Relaxed structures from a DFT study of Hf(NMe2)4 adsorbed on bare Ge(111), with adatoms and rest atoms (2×2)

They can include metastable forms and reference structures, such as a clean host or a free molecule. Learned potentials proposed many of the starting structures, and made any amorphous part.

A slab (C8Ge75H36HfN4), relaxed in r2SCAN+rVV10 with the first 36 atoms held:
124
Lattice="13.8561 0 0 -6.928 11.9997 0 0 0 34" pbc="T T F"
H 0.021 0.011 5.003
H 6.934 0.01 5
H 3.463 1.998 5.003
H 10.391 2.024 5.003
H 0.006 4.01 5
H 6.949 4.011 5.003
H 3.463 6.024 5.003
H 10.391 5.998 5.003
H 0.021 8.011 5.003
H 6.934 8.01 5
H -3.465 10.024 5.003
H 3.463 9.998 5.003
Ge 0 0 6.544
Ge 6.928 0 6.544
Ge 3.464 2 6.544
Ge 10.392 2 6.544
Ge 0 4 6.544
Ge 6.928 4 6.544
Ge -3.464 6 6.544
Ge 3.464 6 6.544
Ge 0 8 6.544
Ge 6.928 8 6.544
Ge -3.464 10 6.544
Ge 3.464 10 6.544
Ge 4.619 0 7.36
Ge 11.547 0 7.36
Ge 1.155 2 7.36
Ge 8.083 2 7.36
Ge -2.309 4 7.36
Ge 4.619 4 7.36
Ge 1.155 6 7.36
Ge 8.083 6 7.36
Ge -2.309 8 7.36
Ge 4.619 8 7.36
Ge -5.773 10 7.36
Ge 1.155 10 7.36
Ge 4.703 0.01 9.801
Ge 11.549 0.008 9.84
Ge 8.051 1.945 9.781
Ge 1.112 2.072 9.799
Ge -2.241 4.004 9.781
Ge 4.623 4.004 9.844
Ge 1.111 5.934 9.802
Ge 8.049 6.065 9.777
Ge -2.305 8.002 9.841
Ge 4.702 7.996 9.802
Ge 8.05 9.928 9.8
Ge 1.124 10.076 9.8
Ge 2.31 0 10.236
Ge 9.235 4.008 10.226
Ge 2.31 8 10.245
Ge 9.255 0.012 10.733
Ge 5.777 2.022 10.736
Ge 12.688 1.996 10.734
Ge 2.328 4.002 10.734
Ge -1.17 6.01 10.736
Ge 5.778 5.983 10.74
Ge -4.598 7.988 10.73
Ge -1.158 9.989 10.729
Ge 5.766 10.018 10.722
Ge 2.314 0.036 12.625
Ge 9.248 4.012 12.552
Ge 2.321 8.012 12.637
Ge 9.083 0.023 13.236
Ge 5.871 1.871 13.243
Ge -1.086 2.153 13.24
Ge 2.154 4.011 13.241
Ge -1.078 5.859 13.244
Ge 9.096 7.985 13.232
Ge 5.866 9.871 13.222
Ge -1.066 10.146 13.234
Ge 5.878 6.131 13.251
Ge -3.517 10.098 13.74
Ge 0.102 0.015 13.776
Ge 3.427 1.924 13.792
Ge 10.315 2.142 13.774
Ge 7.101 3.992 13.788
Ge 10.324 5.851 13.807
Ge 3.428 6.095 13.784
Ge 0.104 7.999 13.785
Ge 3.422 9.929 13.777
Ge 6.935 0.002 14.48
Ge 0.005 4.003 14.479
Ge 6.945 8.016 14.458
Ge 2.318 8.009 15.215
Ge -4.614 11.992 15.204
Ge 9.264 3.946 15.278
H -2.938 8.268 15.964
H 5.507 6.316 16.547
H -4.514 8.513 16.724
H 6.113 4.684 16.828
H -1.461 6.492 16.75
C -3.47 8.265 16.927
H 11.634 3.694 17.014
H 10.932 2.077 17.076
H 8.497 1.806 17.23
C 5.955 5.655 17.302
N 9.545 3.656 17.35
C 10.887 3.079 17.518
H -3.03 9.065 17.54
N -3.355 6.973 17.566
H 6.716 8.253 17.576
C -1.967 6.576 17.723
C 8.522 2.716 17.842
H 7.528 3.169 17.792
N 7.201 6.201 17.789
H 5.223 5.534 18.114
Hf 9.097 5.643 18.112
H -1.885 5.599 18.214
H -1.407 7.296 18.336
C 7.041 7.538 18.343
H 11.135 3.006 18.583
H 7.996 7.912 18.749
H 8.732 2.442 18.881
H 6.319 7.548 19.171
N 9.249 5.325 20.112
H 7.227 4.761 20.273
H -2.598 5.902 20.363
C 8.101 4.927 20.907
C 10.402 5.574 20.954
H 8.3 3.998 21.46
H 10.698 4.671 21.507
H 7.838 5.696 21.648
H -3.662 6.356 21.698

A slab (C8Ge75H36HfN4), relaxed in r2SCAN+rVV10 with the first 36 atoms held:
124
Lattice="13.8561 0 0 -6.928 11.9997 0 0 0 34" pbc="T T F"
H 0.021 0.011 5.003
H 6.934 0.01 5
H 3.463 1.998 5.003
H 10.391 2.024 5.003
H 0.006 4.01 5
H 6.949 4.011 5.003
H 3.463 6.024 5.003
H 10.391 5.998 5.003
H 0.021 8.011 5.003
H 6.934 8.01 5
H -3.465 10.024 5.003
H 3.463 9.998 5.003
Ge 0 0 6.544
Ge 6.928 0 6.544
Ge 3.464 2 6.544
Ge 10.392 2 6.544
Ge 0 4 6.544
Ge 6.928 4 6.544
Ge -3.464 6 6.544
Ge 3.464 6 6.544
Ge 0 8 6.544
Ge 6.928 8 6.544
Ge -3.464 10 6.544
Ge 3.464 10 6.544
Ge 4.619 0 7.36
Ge 11.547 0 7.36
Ge 1.155 2 7.36
Ge 8.083 2 7.36
Ge -2.309 4 7.36
Ge 4.619 4 7.36
Ge 1.155 6 7.36
Ge 8.083 6 7.36
Ge -2.309 8 7.36
Ge 4.619 8 7.36
Ge -5.773 10 7.36
Ge 1.155 10 7.36
Ge 11.549 0.002 9.838
Ge 8.05 1.931 9.799
Ge 1.125 2.078 9.8
Ge -2.225 4.015 9.803
Ge 4.623 4.007 9.84
Ge 1.119 5.943 9.779
Ge 8.044 6.074 9.8
Ge -2.303 8.006 9.844
Ge 4.686 8.006 9.782
Ge 8.041 9.934 9.798
Ge 1.125 10.062 9.782
Ge -2.223 11.998 9.802
Ge 2.312 0.001 10.237
Ge 9.239 4.002 10.243
Ge 2.306 7.996 10.236
Ge 5.769 2.019 10.728
Ge 12.696 1.989 10.719
Ge 2.33 4.017 10.729
Ge -1.149 6.027 10.745
Ge 5.762 5.998 10.727
Ge -4.598 8.004 10.733
Ge -1.148 9.984 10.74
Ge 5.762 10.012 10.73
Ge 2.327 11.994 10.731
Ge 2.322 0.007 12.627
Ge 9.256 4.023 12.634
Ge 2.313 8.014 12.566
Ge 5.868 1.871 13.232
Ge -1.069 2.136 13.218
Ge 2.164 4.032 13.232
Ge 5.854 6.152 13.229
Ge 9.084 8.013 13.24
Ge 5.844 9.863 13.231
Ge 2.157 11.994 13.232
Ge -1.044 5.886 13.258
Ge -1.053 10.138 13.25
Ge 3.419 1.926 13.758
Ge 10.345 2.088 13.769
Ge 7.038 4.014 13.778
Ge 10.362 5.927 13.79
Ge 3.404 6.159 13.785
Ge 0.183 8.017 13.822
Ge 3.393 9.874 13.777
Ge -3.501 10.098 13.785
Ge -6.823 11.996 13.771
Ge 6.938 0.012 14.476
Ge 0.007 3.985 14.454
Ge 6.931 8.007 14.47
Ge 2.312 0.015 15.205
Ge 9.245 4.002 15.211
Ge 2.382 8.061 15.305
H 3.395 3.881 16.013
H 5.234 5.518 16.301
H 0.745 5.825 16.841
H 4.009 10.127 16.786
H 4.787 8.568 17.049
H 1.626 10.368 16.955
C 3.215 3.921 17.097
H 2.151 3.741 17.264
C 5.021 5.482 17.379
H -0.768 6.533 17.402
N 2.685 8.566 17.358
C 4.001 9.231 17.418
H 3.783 3.097 17.55
N 3.619 5.198 17.642
H 0.647 9.061 17.646
C 0.05 5.859 17.694
C 1.625 9.542 17.678
H 5.678 4.724 17.828
H -0.357 4.846 17.797
H 5.317 6.454 17.798
H 4.234 9.526 18.448
Hf 2.648 6.705 18.532
H 1.782 9.969 18.675
N 0.725 6.307 18.904
H -0.984 7.044 19.898
C -0.147 6.35 20.054
H -0.577 5.361 20.263
H 5.213 5.817 20.266
N 3.592 7.141 20.253
H 2.065 8.564 20.555
C 4.795 6.624 20.868
H 0.403 6.67 20.94
H 5.561 7.405 20.975
C 2.985 8.204 21.033
H 3.656 9.068 21.143
H 4.59 6.226 21.871
H 2.711 7.864 22.041

A slab (C8Ge75H36HfN4), relaxed in r2SCAN+rVV10 with the first 36 atoms held:
124
Lattice="13.8561 0 0 -6.928 11.9997 0 0 0 34" pbc="T T F"
H 0.021 0.011 5.003
H 6.934 0.01 5
H 3.463 1.998 5.003
H 10.391 2.024 5.003
H 0.006 4.01 5
H 6.949 4.011 5.003
H 3.463 6.024 5.003
H 10.391 5.998 5.003
H 0.021 8.011 5.003
H 6.934 8.01 5
H -3.465 10.024 5.003
H 3.463 9.998 5.003
Ge 0 0 6.544
Ge 6.928 0 6.544
Ge 3.464 2 6.544
Ge 10.392 2 6.544
Ge 0 4 6.544
Ge 6.928 4 6.544
Ge -3.464 6 6.544
Ge 3.464 6 6.544
Ge 0 8 6.544
Ge 6.928 8 6.544
Ge -3.464 10 6.544
Ge 3.464 10 6.544
Ge 4.619 0 7.36
Ge 11.547 0 7.36
Ge 1.155 2 7.36
Ge 8.083 2 7.36
Ge -2.309 4 7.36
Ge 4.619 4 7.36
Ge 1.155 6 7.36
Ge 8.083 6 7.36
Ge -2.309 8 7.36
Ge 4.619 8 7.36
Ge -5.773 10 7.36
Ge 1.155 10 7.36
Ge 11.545 0.022 9.843
Ge 8.058 1.918 9.802
Ge 1.116 2.059 9.774
Ge -2.239 3.99 9.769
Ge 4.651 4.004 9.811
Ge 1.161 6.018 9.797
Ge 8.013 6.067 9.818
Ge -2.334 8.036 9.824
Ge 4.639 7.993 9.808
Ge 8.062 9.935 9.786
Ge 1.14 10.018 9.815
Ge -2.201 11.974 9.81
Ge 2.331 0.004 10.214
Ge 9.236 3.999 10.227
Ge 2.339 3.998 10.571
Ge -1.183 6.023 10.555
Ge 2.327 8.036 10.568
Ge 5.777 10.016 10.635
Ge 5.773 2.011 10.717
Ge 2.324 11.976 10.742
Ge -1.146 2.013 10.75
Ge 5.727 5.992 10.777
Ge 9.233 7.994 10.762
Ge -1.135 9.959 10.794
Ge 9.189 4.023 12.615
Ge -4.549 11.996 12.6
Ge 2.282 4.003 12.998
Ge -1.175 5.989 12.974
Ge 2.29 7.969 12.981
Ge 5.923 9.956 13.086
Ge 5.889 1.849 13.22
Ge -1.081 2.152 13.292
Ge 5.695 6.066 13.315
Ge 9.055 8.017 13.304
Ge -1.049 10.024 13.339
Ge 2.203 11.986 13.254
Ge 3.451 1.935 13.7
Ge 10.319 5.908 13.747
Ge 0.185 0.047 13.756
Ge 10.323 2.115 13.787
Ge 7.028 3.998 13.789
Ge 3.576 9.937 13.805
Ge -3.51 10.11 13.816
Ge 0.096 4.213 14.048
Ge 0.05 7.819 14.031
Ge 3.249 5.987 14.054
Ge 6.799 8.027 14.342
Ge 0.014 11.984 14.471
Ge 2.359 0.097 15.191
Ge 9.265 3.995 15.21
Ge 1.065 6.005 15.79
N 3.764 9.704 15.797
H 1.722 10.346 15.895
H 5.349 11.122 15.891
H 3.733 11.832 16.043
H 1.977 8.606 16.131
C 2.388 9.597 16.34
H 7.457 10.207 16.296
C 4.352 10.966 16.31
H 4.766 4.213 16.529
H 7.019 4.786 16.853
H 3.477 5.32 17
Hf 5.21 8.157 16.978
N 5.422 6.134 17.101
C 4.501 5.024 17.226
H 7.516 6.435 17.237
H -5.072 9.426 17.151
C 7.788 9.875 17.281
C 6.763 5.673 17.445
H 2.404 9.746 17.42
H 4.424 10.933 17.402
N 6.849 8.94 17.85
H -5.952 10.769 17.915
H 4.521 4.603 18.243
H 2.764 6.868 18.189
H 6.834 5.392 18.507
N 4.059 8.475 18.64
C 2.946 7.609 18.971
H 8.254 7.947 19.078
H 2.011 8.177 19.091
C 7.29 8.47 19.15
H 5.091 10.116 19.446
H 6.561 7.782 19.582
C 4.206 9.508 19.641
H 3.33 10.177 19.668
H 3.122 7.066 19.911
H 7.423 9.307 19.85
H 4.304 9.076 20.648

A slab (C8Ge75H36HfN4), relaxed in r2SCAN+rVV10 with the first 36 atoms held:
124
Lattice="13.8561 0 0 -6.928 11.9997 0 0 0 34" pbc="T T F"
H 0.021 0.011 5.003
H 6.934 0.01 5
H 3.463 1.998 5.003
H 10.391 2.024 5.003
H 0.006 4.01 5
H 6.949 4.011 5.003
H 3.463 6.024 5.003
H 10.391 5.998 5.003
H 0.021 8.011 5.003
H 6.934 8.01 5
H -3.465 10.024 5.003
H 3.463 9.998 5.003
Ge 0 0 6.544
Ge 6.928 0 6.544
Ge 3.464 2 6.544
Ge 10.392 2 6.544
Ge 0 4 6.544
Ge 6.928 4 6.544
Ge -3.464 6 6.544
Ge 3.464 6 6.544
Ge 0 8 6.544
Ge 6.928 8 6.544
Ge -3.464 10 6.544
Ge 3.464 10 6.544
Ge 4.619 0 7.36
Ge 11.547 0 7.36
Ge 1.155 2 7.36
Ge 8.083 2 7.36
Ge -2.309 4 7.36
Ge 4.619 4 7.36
Ge 1.155 6 7.36
Ge 8.083 6 7.36
Ge -2.309 8 7.36
Ge 4.619 8 7.36
Ge -5.773 10 7.36
Ge 1.155 10 7.36
Ge 4.69 0.005 9.781
Ge 11.55 0.008 9.841
Ge 8.04 1.938 9.799
Ge 1.126 2.061 9.781
Ge -2.224 4 9.802
Ge 4.619 4.003 9.839
Ge 1.12 5.93 9.799
Ge 8.053 6.079 9.803
Ge -2.308 8.007 9.845
Ge 4.704 8.014 9.801
Ge 8.051 9.941 9.778
Ge 1.112 10.073 9.8
Ge 9.241 4.002 10.245
Ge 2.311 8.002 10.234
Ge -4.617 11.996 10.229
Ge 9.255 0.006 10.728
Ge 5.76 2.013 10.732
Ge 12.707 1.986 10.736
Ge 2.326 3.994 10.733
Ge -1.161 6.019 10.733
Ge 5.767 5.989 10.721
Ge -4.601 8.017 10.745
Ge -1.169 9.997 10.736
Ge 5.779 10.029 10.732
Ge 2.315 0.014 12.557
Ge 9.251 4.027 12.637
Ge 2.307 8.004 12.623
Ge 9.075 0.017 13.233
Ge 5.847 1.867 13.234
Ge -1.057 2.141 13.244
Ge 2.153 3.994 13.237
Ge -1.068 5.875 13.239
Ge 5.852 6.148 13.221
Ge 5.874 9.9 13.235
Ge -1.078 10.154 13.243
Ge 9.079 8.036 13.257
Ge 3.419 9.92 13.742
Ge 0.182 0.024 13.811
Ge 3.393 1.875 13.776
Ge 10.352 2.099 13.783
Ge 7.03 4.006 13.771
Ge 10.343 5.936 13.794
Ge 3.411 6.088 13.775
Ge 0.105 8.014 13.786
Ge -3.533 10.159 13.792
Ge 6.929 0.013 14.479
Ge 0.003 4.011 14.475
Ge 6.907 8.013 14.458
Ge 9.235 4.005 15.215
Ge 2.323 8.014 15.202
Ge 2.358 0.064 15.285
H 4.633 11.57 15.87
H 12.454 1.715 16.637
H 8.893 7.66 16.679
H 5.111 10.073 16.679
C 4.854 11.121 16.85
H 1.433 2.325 16.946
H -3.831 8.989 16.92
H 3.19 2.447 17.057
H 4.544 0.409 17.312
N 2.417 0.497 17.356
C -4.617 8.408 17.406
H 3.928 11.164 17.44
C 2.308 1.957 17.485
N 5.939 11.824 17.498
C 12.589 1.244 17.622
H 6.575 7.86 17.602
N 8.15 9.261 17.824
C 3.703 0.032 17.907
H -3.173 10.939 17.89
H -0.442 1.769 18.119
Hf -6.101 11.207 18.094
H 11.682 1.429 18.214
H -4.178 7.866 18.258
C 7.028 8.508 18.364
H 2.227 2.237 18.542
H 6.236 9.186 18.723
H 3.816 0.375 18.94
H 7.33 7.891 19.223
N -5.959 11.523 20.096
H -0.542 0.975 20.296
H -4.47 10.049 20.307
C 0.154 0.401 20.91
C -5.066 10.729 20.92
H 0.772 1.112 21.478
H -4.374 11.365 21.49
H -5.623 10.121 21.649
H 6.488 11.833 21.641

A slab (C8Ge75H36HfN4), relaxed in r2SCAN+rVV10 with the first 36 atoms held:
124
Lattice="13.8561 0 0 -6.928 11.9997 0 0 0 34" pbc="T T F"
H 0.021 0.011 5.003
H 6.934 0.01 5
H 3.463 1.998 5.003
H 10.391 2.024 5.003
H 0.006 4.01 5
H 6.949 4.011 5.003
H 3.463 6.024 5.003
H 10.391 5.998 5.003
H 0.021 8.011 5.003
H 6.934 8.01 5
H -3.465 10.024 5.003
H 3.463 9.998 5.003
Ge 0 0 6.544
Ge 6.928 0 6.544
Ge 3.464 2 6.544
Ge 10.392 2 6.544
Ge 0 4 6.544
Ge 6.928 4 6.544
Ge -3.464 6 6.544
Ge 3.464 6 6.544
Ge 0 8 6.544
Ge 6.928 8 6.544
Ge -3.464 10 6.544
Ge 3.464 10 6.544
Ge 4.619 0 7.36
Ge 11.547 0 7.36
Ge 1.155 2 7.36
Ge 8.083 2 7.36
Ge -2.309 4 7.36
Ge 4.619 4 7.36
Ge 1.155 6 7.36
Ge 8.083 6 7.36
Ge -2.309 8 7.36
Ge 4.619 8 7.36
Ge -5.773 10 7.36
Ge 1.155 10 7.36
Ge 4.702 0.007 9.794
Ge 11.552 0.003 9.841
Ge 8.047 1.932 9.793
Ge 1.119 2.075 9.793
Ge -2.225 4.005 9.793
Ge 4.627 4.009 9.841
Ge 1.118 5.932 9.792
Ge 8.047 6.074 9.796
Ge -2.307 8.007 9.84
Ge 4.7 8.005 9.797
Ge 8.045 9.935 9.795
Ge 1.119 10.073 9.794
Ge 2.31 0.004 10.229
Ge 9.241 4.001 10.227
Ge 2.308 7.999 10.232
Ge 9.259 0.002 10.732
Ge 5.77 2.02 10.73
Ge 12.697 1.99 10.73
Ge 2.332 4.004 10.73
Ge -1.16 6.019 10.727
Ge 5.771 5.995 10.74
Ge -4.601 8.004 10.734
Ge -1.16 9.991 10.73
Ge 5.768 10.016 10.738
Ge 2.336 0.025 12.61
Ge 9.253 3.999 12.608
Ge 2.328 8.027 12.613
Ge 9.08 0.007 13.233
Ge 5.875 1.869 13.231
Ge -1.065 2.155 13.232
Ge 2.154 4.013 13.231
Ge -1.054 5.868 13.228
Ge 5.873 6.157 13.249
Ge 9.088 8.012 13.237
Ge 5.872 9.869 13.244
Ge -1.067 10.157 13.232
Ge 10.353 5.912 13.739
Ge 0.121 0.014 13.75
Ge 3.432 1.928 13.774
Ge 10.348 2.091 13.777
Ge 7.051 4.008 13.768
Ge 3.421 6.104 13.759
Ge 0.111 8.015 13.765
Ge 3.423 9.919 13.78
Ge -3.51 10.105 13.768
Ge 6.937 0.008 14.487
Ge 0.01 4.009 14.486
Ge 6.952 8.017 14.507
Ge 2.322 0.008 15.192
Ge 9.247 4.01 15.195
Ge 2.31 8.006 15.199
H -3.133 8.222 16.152
H 5.67 4.956 16.331
H 5.11 10.977 16.363
H 4.99 6.567 16.586
H 9.702 6.842 16.584
C -3.699 7.754 16.977
H 6.765 11.15 16.958
C 5.505 5.742 17.087
H 3.712 9.046 17.34
C 5.754 10.854 17.25
H -3.561 10.407 17.354
N -4.709 8.634 17.509
H 7.679 4.291 17.632
N 6.748 6.188 17.672
H -2.957 7.465 17.74
N 5.746 9.498 17.738
H 4.817 5.321 17.839
H 5.396 11.565 18.011
Hf 7.234 8.146 18.055
C -4.132 9.825 18.095
C 4.437 9.069 18.172
C 7.441 5.108 18.335
H -4.911 10.479 18.503
H 4.474 8.057 18.597
H 8.387 5.451 18.767
H -3.44 9.585 18.918
H 4.021 9.732 18.945
H 6.845 4.665 19.149
H 9.366 7.318 19.954
N 7.476 8.234 20.079
H 5.704 9.235 20.592
C 8.645 7.653 20.706
C 6.57 8.773 21.068
H 8.391 6.786 21.336
H -4.697 8.381 21.351
H 7.061 9.542 21.685
H 6.204 7.997 21.758

A slab (C8Ge75H36HfN4), relaxed in r2SCAN+rVV10 with the first 36 atoms held:
124
Lattice="13.8561 0 0 -6.928 11.9997 0 0 0 34" pbc="T T F"
H 0.021 0.011 5.003
H 6.934 0.01 5
H 3.463 1.998 5.003
H 10.391 2.024 5.003
H 0.006 4.01 5
H 6.949 4.011 5.003
H 3.463 6.024 5.003
H 10.391 5.998 5.003
H 0.021 8.011 5.003
H 6.934 8.01 5
H -3.465 10.024 5.003
H 3.463 9.998 5.003
Ge 0 0 6.544
Ge 6.928 0 6.544
Ge 3.464 2 6.544
Ge 10.392 2 6.544
Ge 0 4 6.544
Ge 6.928 4 6.544
Ge -3.464 6 6.544
Ge 3.464 6 6.544
Ge 0 8 6.544
Ge 6.928 8 6.544
Ge -3.464 10 6.544
Ge 3.464 10 6.544
Ge 4.619 0 7.36
Ge 11.547 0 7.36
Ge 1.155 2 7.36
Ge 8.083 2 7.36
Ge -2.309 4 7.36
Ge 4.619 4 7.36
Ge 1.155 6 7.36
Ge 8.083 6 7.36
Ge -2.309 8 7.36
Ge 4.619 8 7.36
Ge -5.773 10 7.36
Ge 1.155 10 7.36
Ge 11.555 0.001 9.832
Ge 8.054 1.933 9.786
Ge 1.13 2.043 9.799
Ge -2.217 3.983 9.805
Ge 4.617 4.004 9.825
Ge 1.12 5.93 9.798
Ge 8.043 6.073 9.78
Ge -2.31 8.007 9.834
Ge 4.697 7.995 9.777
Ge -5.771 9.996 9.811
Ge 1.094 10.068 9.805
Ge -2.269 11.995 9.796
Ge 9.239 4.003 10.218
Ge 2.31 8.001 10.229
Ge 2.329 0.049 10.477
Ge 5.769 2.007 10.663
Ge 2.325 3.99 10.716
Ge -1.166 6.019 10.714
Ge 5.766 5.985 10.706
Ge -4.612 8.002 10.685
Ge 5.774 10 10.666
Ge 2.333 11.995 10.71
Ge 12.712 1.965 10.763
Ge -1.189 9.993 10.763
Ge 9.349 4.048 12.602
Ge 2.286 8.073 12.617
Ge 2.382 0.097 12.872
Ge 5.95 1.939 13.125
Ge 5.824 9.826 13.127
Ge 9.087 0.026 13.205
Ge 2.188 4.06 13.212
Ge -1.058 5.885 13.21
Ge 5.868 6.176 13.2
Ge 9.078 7.995 13.152
Ge -1.062 2.1 13.294
Ge -1.133 10.147 13.286
Ge 7.106 4.057 13.676
Ge 3.421 6.151 13.739
Ge 10.347 2.108 13.779
Ge 10.371 5.953 13.768
Ge 0.103 8.023 13.779
Ge 3.419 9.945 13.757
Ge -6.858 11.883 13.807
Ge 3.591 2.074 13.865
Ge -3.605 10.046 13.883
Ge 6.933 0.056 14.406
Ge 0.005 4.029 14.442
Ge 6.945 8.037 14.423
Ge 9.229 4.029 15.182
Ge 2.335 8.019 15.196
Ge -5.126 11.229 15.535
H 5.082 3.762 15.83
N 3.737 2.102 15.938
H 2.671 3.953 15.925
H 5.862 2.173 16.031
H 1.672 2.519 16.2
C 4.999 2.779 16.311
C 2.641 2.973 16.414
H -1.75 9.461 16.409
H -0.134 10.14 16.583
H -3.665 8.838 16.762
C -1.094 9.994 17.096
Hf 3.504 0.21 17.273
H 8.597 8.357 17.343
H 5.016 2.95 17.395
N -4.881 10.434 17.4
H 7.117 0.274 17.531
H 2.739 3.143 17.489
C -4.426 9.049 17.511
N -1.665 11.268 17.484
H -0.914 9.357 17.973
H 7.031 9.88 18.012
H -6.503 11.619 18.051
C 6.252 0.079 18.18
C -6.065 10.637 18.238
H 1.09 1.75 18.347
H 5.839 1.052 18.473
H -3.999 8.86 18.505
N 2.954 1.034 19.047
H -0.322 11.587 19.096
C 1.678 1.691 19.266
H -5.808 10.572 19.301
H 1.811 2.717 19.637
H 1.076 1.148 20.008
H 4.591 0.34 20.181
C 3.674 0.915 20.303
H 3.937 1.901 20.714
H 3.06 0.403 21.057
